## Fr2CdH4 in I4/mmm, +5.4% shear deformation between [001] and [110]
PET-MAD-S 1.6+D3(BJ) (machine-learned potential) results
remark: doubtful: it relaxed to a cell whose proportions differ from the given one's by over 8%; without LO-TO splitting
highest-frequency Γ mode without LO–TO splitting: 1159 cm⁻¹

## NbVMo in P3m1
SevenNet-l3i5 (machine-learned potential) results
remark: without LO-TO splitting
highest-frequency Γ mode without LO–TO splitting: 213 cm⁻¹

## Sr3W2O9 in R-3m, on the lattice of Ba3W2O9
DD-RSH-CAM results
calculated minimum direct band gap: 5.228 eV

## Si4GeSn3 in Pmm2, +0.8% biaxial strain in the (010) plane
DFT (r2SCAN) results
lattice parameter a: 4.203 Å
b-axis lattice constant: 8.218 Å
length of lattice vector c: 5.977 Å
D_calc: 4.352 g/cm^3
mean nearest-neighbour distance: 2.499 Å
shortest center-to-vertex distance in the Si coordination polyhedron: 2.426 Å

## K3MgCuBiO6 in C2
r2SCAN+rVV10 results
remark: doubtful
conduction-band effective mass: 3.46 m_0

## Ag4AuSn in C2, -3.6% uniaxial strain along [001]
hybrid DFT (HSE06) results
remark: doubtful
E(ε) − E(0): 3.824 meV/atom

## Cs2CaClI3 in Immm
DFT (r2SCAN) results
conduction-band effective mass: 0.58 m_0

## CaMgLaAg in P4mm
hybrid DFT (HSE06) results
lowest zone-center optical phonon frequency (negative if imaginary): 75.20 cm⁻¹

## Ti3TaNb2Mn3Ru3 in Cmm2
r2SCAN+rVV10 results
remark: doubtful: it includes the strain energy of another functional's geometry
E_mix (ref. TiNbMnRu and TiTaMnRu, both P4mm): 0.742 meV/atom

## BaAg2Sn3 in P6/mmm
hybrid DFT (HSE06) results
formation energy per atom: -0.3 eV atom⁻¹

## V4Mo3W in Fmmm
optB86b-vdW results
remark: doubtful: it includes the strain energy of another functional's geometry
formation energy per atom: -0.1 eV atom⁻¹

## Ag2TiCl6 in R-3
PET-MAD-S 1.6 (machine-learned potential) results
V/N: 24 Å³ per atom